* Fe₂O₃ [R3̄c, no. 167], copper substituting for iron, 1 of 16 replaced: r²SCAN (remark: doubtful) spin polarisation near the Fermi level 11.98 %, net spin moment of the cell 73 μB, largest spin moment on one atom 4.074 μB